First-principles data

PBEsol+SOC gives MgSn [P6̄m2] (at the lattice parameters of InSn) (remark: doubtful) a mean Fermi velocity of 11.94 10⁵ m/s.